Calculated properties

We ran DFT-r2SCAN on an O atom (bonded to 2 In and 2 Zn; 2.85 Å from the defect) at interstitial H (charge -1; as H on metal; nearest metals In at 2.1 Å, In at 2.2 Å, In at 2.2 Å, In at 2.9 Å and Zn at 2.9 Å) in amorphous In-Ga-Zn oxide (In:Ga:Zn = 5:1:6) (remark: such values missed their lab check; a learned potential made the glass; usually not the lowest form at this charge) and found that its ¹⁷O quadrupole coupling constant (C_Q) is 1.57 MHz and its asymmetry parameter η of the electric field gradient tensor is 0.52. When an O atom (bonded to 1 In, 1 Ga and 1 Zn; 3.68 Å from the defect) at interstitial H (charge +1; as a hydroxyl; nearest metals Zn at 2.2 Å, Zn at 2.4 Å, Zn at 2.5 Å, Ga at 2.5 Å and In at 2.7 Å) in amorphous In-Ga-Zn oxide (In:Ga:Zn = 1:1:2) is calculated with HSE06 on r2SCAN geometries (remark: such values missed their lab check; a learned potential made the glass), the ¹⁷O quadrupole coupling constant (C_Q) is 5.23 MHz. We ran DFT-r2SCAN on an O atom (bonded to 1 In and 2 Zn; to 1 In and 3 Zn without the defect; 2.56 Å from the defect) at interstitial H (charge -1; as a hydroxyl; nearest metals Zn at 2.2 Å, Zn at 2.4 Å, Zn at 2.4 Å, In at 2.6 Å and Zn at 2.7 Å) in amorphous In-Zn oxide (In:Zn = 1:3) (remark: such values missed their lab check; a learned potential made the glass; it may ionize in a larger cell; metals trap two of the electrons, and in HSE06 such forms are almost never as stable as charge +1; includes a lasting rearrangement of the glass) and found that its ¹⁷O quadrupole coupling constant (C_Q) is 4.09 MHz and its asymmetry parameter η of the electric field gradient tensor is 0.27. When an O atom (bonded to 3 In; 3.96 Å from the defect) at an O vacancy holding one H (charge -1; as H on metal; the missing O was bonded to 2 In and 2 Ga; nearest metals Ga at 1.8 Å, Ga at 2.2 Å, In at 2.3 Å, In at 2.3 Å and Ga at 3.4 Å) in amorphous InGaZnO_x (In/Ga/Zn molar ratio 4/1/1) is calculated with HSE06 on r2SCAN geometries (remark: such values missed their lab check; a learned potential made the glass; the structure isn't a minimum in HSE06; it may ionize in a larger cell; metals trap two of the electrons, and in HSE06 such forms are almost never as stable as charge +1), the ¹⁷O quadrupole coupling constant (C_Q) is 5.83 MHz. When an O atom (bonded to 3 In and 1 Ga at 1.99 to 2.19 Å) in amorphous InGaZnO4 (no defects, quench #6) is calculated with LAK on r2SCAN geometries (remark: such values missed their lab check; a learned potential made the glass), the ¹⁷O quadrupole coupling constant (C_Q) is -2.42 MHz. When an O atom (bonded to 2 In, 1 Ga and 1 Zn at 1.92 to 2.29 Å) in amorphous In-Ga-Zn oxide (In:Ga:Zn = 4:2:3) (defect-free, quenched sample 5) is calculated with HSE06 on r2SCAN geometries (remark: such values missed their lab check; a learned potential made the glass), the ¹⁷O quadrupole coupling constant (C_Q) is 3.86 MHz. When an O atom (bonded to 2 In and 1 Zn; 2.31 Å from the defect) at an O vacancy (charge +2; the missing O was bonded to 1 In and 3 Zn; nearest metals In at 2.3 Å, Zn at 2.4 Å, Zn at 2.5 Å, Zn at 2.7 Å and Zn at 3.3 Å) in amorphous indium zinc oxide with an atomic In:Zn ratio of 1:2 is calculated with LAK on r2SCAN geometries (remark: such values missed their lab check; a learned potential made the glass), the ¹⁷O quadrupole coupling constant (C_Q) is 4.45 MHz. We ran DFT-r2SCAN on an O atom (bonded to 1 In and 2 Zn; 2.06 Å from the defect) at an O vacancy holding two H (charge +2; as one H on metal and a hydroxyl; the missing O was bonded to 1 Ga and 2 Zn; nearest metals Ga at 1.8 Å, Zn at 1.9 Å, Zn at 2.9 Å, Ga at 3.3 Å and Zn at 3.4 Å) in amorphous InGaZnO_x (In/Ga/Zn molar ratio 1/1/4) (remark: such values missed their lab check; a learned potential made the glass) and found that its ¹⁷O quadrupole coupling constant (C_Q) is -3.43 MHz and its asymmetry parameter η of the electric field gradient tensor is 0.66. When an O atom (bonded to 3 In and 1 Zn; 2.14 Å from the defect) at interstitial H (charge +1; as a hydroxyl; nearest metals Zn at 2.7 Å, In at 2.7 Å, In at 2.9 Å, Zn at 3.0 Å and In at 3.2 Å) in amorphous indium zinc oxide with an atomic In:Zn ratio of 2:1 is calculated with HSE06 on r2SCAN geometries (remark: such values missed their lab check; a learned potential made the glass), the ¹⁷O quadrupole coupling constant (C_Q) is 3.97 MHz. We ran LAK on r2SCAN geometries on an O atom (bonded to 2 Ga and 2 Zn; 3.57 Å from the defect) at an O vacancy (charge +2; the missing O was bonded to 2 In and 1 Ga; nearest metals Ga at 2.0 Å, Ga at 2.4 Å, In at 2.4 Å, In at 3.0 Å and Ga at 3.0 Å) in amorphous InGaZnO_x (In/Ga/Zn molar ratio 1/3/2) (remark: such values missed their lab check; a learned potential made the glass; includes a lasting rearrangement of the glass) and found that its ¹⁷O quadrupole coupling constant (C_Q) is 1.92 MHz. We ran DFT-r2SCAN on an O atom (bonded to 2 In and 1 Ga at 1.85 to 2.21 Å) in amorphous In-Ga oxide (In:Ga = 3:1) (defect-free, quenched sample 4) (remark: such values missed their lab check; a learned potential made the glass) and found that its ¹⁷O quadrupole coupling constant (C_Q) is 4.89 MHz and its asymmetry parameter η of the electric field gradient tensor is 0.84. We ran HSE06 on r2SCAN geometries on an O atom (bonded to 1 In and 2 Ga; 3.11 Å from the defect) at interstitial H (charge -1; as H on metal; nearest metals In at 1.8 Å, In at 1.9 Å, Ga at 2.7 Å, Ga at 3.2 Å and In at 3.4 Å) in amorphous InGaZnO_x (In/Ga/Zn molar ratio 2/2/1) (remark: such values missed their lab check; a learned potential made the glass; usually not the lowest form at this charge) and found that its ¹⁷O quadrupole coupling constant (C_Q) is 6.10 MHz.